MgInSnBi (space group P4mm), (110) surface, 9.7 Å film
functional: PBEsol
remark: doubtful
electronic density of states near the Fermi level (within about 0.2 eV): 0.465 states/eV per atom

SrCa<sub>4</sub>MgO<sub>6</sub> (space group C2/m)
functional: SevenNet-l3i5+D3(BJ) (machine-learned potential)
formation enthalpy: -2.9 eV atom⁻¹

Lu<sub>2</sub>Te<sub>3</sub> (space group R-3)
functional: PBEsol
average volume per atom: 32 Å3/atom

triclinic Mo₄ReS₅Se₅ (space group P1), As dopant on a Se site (As_Se) (site 4 of 5), 1 of 10 replaced
functional: HSE06+D3(BJ)
remark: doubtful: the cells may differ in a second way, such as a distortion that only some of them made, so their differences needn't come from the stated change
electronic density of states near the Fermi level (within about 0.4 eV): 0.021 states/eV per atom
spin polarization ratio near the Fermi energy: 26.90 %
M<sub>tot</sub> per cell: 1 μ_B
maximum site-projected spin moment: 0.383 μ_B

Ti<sub>8</sub>Ge<sub>4</sub>AlSnPb<sub>2</sub> (space group C2/m)
functional: PBEsol
electronic density of states near the Fermi level (within about 0.4 eV): 0.617 states/eV per atom

MgRh<sub>4</sub>NiIn<sub>2</sub> (space group P4/mmm)
functional: r²SCAN
electronic density of states near the Fermi level (within about 0.4 eV): 0.486 states/eV per atom
spin polarization ratio near the Fermi energy: -47.45 %
maximum site-projected spin moment: 1.158 μ_B

TiRh3 (space group Pm-3m), Cu substituting for Rh, 1 in 24
functional: r2SCAN-L
remark: doubtful: it includes the strain energy of another functional's geometry
ΔE<sub>sub</sub>: 0.5 eV

Ta3W2Mo (space group Cmmm), (010) surface, 13.6 Å film
functional: AM05
work function Φ: 4.3 eV

CaGaAsO (space group P6<sub>3</sub>mc)
functional: HISS
orientationally averaged effective hole mass (harmonic average): 0.237 m0

CrPt<sub>12</sub>Pd<sub>3</sub> (space group P4/mmm)
functional: HSE06
electronic density of states near the Fermi level (within about 0.4 eV): 0.744 states/eV per atom
spin polarization ratio near the Fermi energy: -38.41 %
maximum site-projected spin moment: 3.330 μ_B

Y<sub>3</sub>ZnGa<sub>3</sub>Ge<sub>2</sub> (space group P31m), neutral O in an interstitial position (O<sub>i</sub>), 27-atom cell, from the pure elements
functional: SevenNet-l3i5 (machine-learned potential)
E<sub>f</sub>: -3.0 eV

MgSc<sub>2</sub>Ru<sub>4</sub>Al (space group P4/mmm)
functional: HSE06
electronic density of states near the Fermi level (within about 0.4 eV): 0.682 states/eV per atom

In<sub>2</sub>B<sub>2</sub>PAs<sub>3</sub> (010) (space group Cm), 3.7 Å film
functional: LDA
CBM depth below vacuum: 4.2 eV

CuTi2Sb3 (space group P-4m2), Sn substituting for Sb (5-fold site), 1 in 12
functional: LDA
remark: doubtful: it includes the strain energy of another functional's geometry
ΔE<sub>sub</sub>: 0.6 eV

La3Ag2Zn (space group P4/mmm), (110) surface, 5.3 Å film
functional: r²SCAN
surface energy per unit area: 0.9 J/m²

ordered Hf<sub>0.25</sub>Ti<sub>0.75</sub>Si (110) (space group Pmc2<sub>1</sub>), 8.3 Å film
functional: HSE06
remark: doubtful: it includes the strain energy of another functional's geometry
surface energy per unit area: 2.4 J/m²

cubic K₂ScRuO₆ (space group Fm-3m), neutral O vacancy (V_O), 40-atom simulation cell
functional: HSE06
electronic density of states near the Fermi level (within about 0.4 eV): 0.370 states/eV per atom

TaWGe<sub>2</sub>Si<sub>2</sub> (110) (space group P4/mmm), 9.3 Å film
functional: r²SCAN
surface energy per unit area: 2.1 J/m²

Yb<sub>3</sub>AuIn<sub>3</sub>Ge<sub>2</sub> (10-10) (space group P-62m), 18.9 Å film
functional: HSE06
remark: doubtful: it includes the strain energy of another functional's geometry
surface energy per unit area: 0.9 J/m²

Zr<sub>3</sub>RuRh<sub>2</sub> (space group P-3m1), Ti substitutional on Zr (Ti<sub>Zr</sub>) (next to 5 Rh and 3 Ru), 1 in 18
functional: r²SCAN
ΔE<sub>sub</sub>: 0.2 eV

LuRhSn (10-10) (space group P-62m), 13.0 Å film
functional: r2SCAN+SOC
work function Φ: 3.9 eV

ZnHfN2 (space group I-42d), (110) surface, 5.0 Å film
functional: r²SCAN
surface energy per unit area: 1.8 J/m²

ordered SiSe<sub>0.5</sub>S<sub>0.5</sub> (space group C2)
functional: r2SCAN+rVV10
mass density: 2.776 g/cc
average nearest-neighbor distance: 2.197 angstrom
average bond length from S to its 2 closest atoms: 2.162 angstrom
average bond length from Se to its 2 closest atoms: 2.304 angstrom

AlB2-type TaB2 (space group P6/mmm), Al substituting for Ta, 25% Al
functional: rev-vdW-DF2
electronic density of states near the Fermi level (within about 0.4 eV): 0.274 states/eV per atom

MgGaAs (100) (space group C2), 11.1 Å film
functional: HSE06
calculated lowest direct bandgap: 0.502 eV

TiVGe (space group Pnma), (001) surface, 4.0 Å film
functional: r²SCAN
surface energy per unit area: 2.5 J/m²

LaTaO<sub>4</sub> (space group Cmc2<sub>1</sub>), Rh substitutional on Ta (Rh<sub>Ta</sub>), 25% Rh
functional: r²SCAN
M<sub>tot</sub> per cell: 2 μ_B
maximum site-projected spin moment: 0.942 μ_B

Ag<sub>3</sub>AsO<sub>4</sub> (space group P-43n), Fe substitutional on As (Fe<sub>As</sub>), 1 in 4
functional: HSE06
electronic density of states near the Fermi level (within about 0.4 eV): 0.118 states/eV per atom
spin polarization ratio near the Fermi energy: 99.25 %
M<sub>tot</sub> per cell: 3 μ_B
maximum site-projected spin moment: 2.990 μ_B

Sc<sub>5</sub>IrNi<sub>4</sub> (110) (space group P4/mmm), 6.6 Å film
functional: HSE06
work function Φ: 3.7 eV

IrCoGe<sub>2</sub> (110) (space group Fm-3m), 6.3 Å film
functional: LDA
work function Φ: 4.9 eV

Mo<sub>2</sub>C, (11-20)-oriented slab, about 10 Å thick, with Ti for the outermost Mo
functional: r²SCAN
electronic density of states near the Fermi level (within about 0.2 eV): 0.588 states/eV per atom
spin polarization ratio near the Fermi energy: -1.11 %
maximum site-projected spin moment: 0.283 μ_B

Nb<sub>3</sub>Mo<sub>3</sub>Al<sub>2</sub>C<sub>4</sub> (space group P3m1), neutral interstitial Al (Al<sub>i</sub>), 48-atom cell
functional: optB88-vdW
remark: doubtful: the cells may differ in a second way, such as a distortion that only some of them made, so their differences needn't come from the stated change
electronic density of states near the Fermi level (within about 0.4 eV): 0.536 states/eV per atom